First-principles data

compound	symmetry	system	method	remark	mean electron mass [electron masses]
NaCuH2O2	C2	-	DFT-PBEsol	-	1.08
ordered Sn1.5Ge0.5SiN4	Pm	+1.6% biaxial strain in the (010) plane, other dimensions held	PBE+D3(BJ)	-	0.22
ScBN2	Pmn21	-	r2SCAN+rVV10	-	0.71
BaLi2Se2	I4/mmm	-	DFT-PBE	doubtful	0.46
HfSn3O8	Pmm2	on the lattice of HfZr3O8	DFT-PBE	-	0.22
brownmillerite Sr2In2O5	Ima2	+1.6% uniaxial strain along [100]	DFT-PBE	-	0.28
ordered Sn0.25Ge0.25Si0.5O2	C2	-1.6% uniaxial strain along [100]	DFT-PBEsol	-	0.60
ilmenite-type MgSnO3	R-3	at 2.5 GPa	rSCAN	-	0.33